{"formula": "Hf-Ir compound HfIr", "sg": "No. 65", "xc": "DFT-r2SCAN", "density of electronic states g(E) within roughly 0.4 eV on either side of the Fermi level [states/eV per atom]": 0.530, "frequency of the highest optical mode at Γ in the computed cell [cm-1]": 182.9}